Crystal  Symmetry  Theory  C$_{13}$ [GPa]  C$_{33}$ [GPa]  C$_{44}$ [GPa]  Drude plasma energy ħω_p averaged over directions [eV]  Intraband plasma energy for polarisation parallel to the basal plane [eV]  Unscreened plasma frequency along c [eV]
Ba$_2$SiAl  R3m  PBEsol  5.06  30.07  3.06  3.505  3.976  2.289
TiAl2Si  I-4m2  PBEsol  47.75  268.0  90.87  1.891  2.064  1.485